Al$_{7}$Ag$_{2}$CaSr$_{2}$ (space group C2/m), point defect Zn$_\text{Al}$ (6-fold site), 1 in every 21 substituted by PBEsol → ΔE$_{sub}$ 0.20 eV
NiCo$_{8}$MoTa$_{2}$ (space group P3m1), point defect Mo$_\text{Ta}^{×}$ (next to 10 Co, 3 Ni and 3 Ta), 36-atom supercell, referenced to the pure elements by PET-OMat-S (machine-learned potential) → defect formation enthalpy ΔH$_{f}$ 0.86 eV
PbSnGe$_{3}$Si (space group Cm) by LDA → density of states within about 0.4 eV of the Fermi energy 0.103 states/eV per atom
Be6NiZn (space group R-3m), (11-20) surface, 5.5 Å film by r²SCAN → density of states within about 0.2 eV of the Fermi energy 0.351 states/eV per atom
L10 AuCu (space group P4/mmm), In substituting for Cu, 1 in 16 by LDA (remark: doubtful: it includes the strain energy of another functional's geometry) → ΔE$_{sub}$ -0.28 eV
AlIn$_{2}$NP$_{2}$ (space group P1), point defect C$_\text{N}$ (next to 4 In), 1 in every 4 substituted by OFR2 (remark: doubtful: it includes the strain energy of another functional's geometry) → ΔE$_{sub}$ 2.12 eV
Sc6As2Te3Se (space group C2/m), neutral Sc vacancy (next to 2 As, 1 Se and 3 Te), 36-atom cell, from the pure elements by r²SCAN+SOC (remark: doubtful: it includes the strain energy of another functional's geometry) → defect formation enthalpy ΔH$_{f}$ 1.52 eV
Ti$_{4}$CN$_{2}$ (space group P1) by r²SCAN+rVV10+SOC → density of states within about 0.4 eV of the Fermi energy 0.352 states/eV per atom